Calculations on tin incorporated on the bismuth sublattice in monoclinic Pt-Pd-Bi compound PtPd4Bi (C2/m, #12) (1 in 6) with DFT-HSE06 (remark: doubtful: it includes the strain energy of another functional's geometry) yield a substitutional energy of -0.94 eV. Calculations on silver incorporated on the silicon sublattice in stannite-type Cu2HgSiTe4 (1 in 5) with MACE-MPA-0 (machine-learned potential) yield a substitutional energy of 0.69 eV.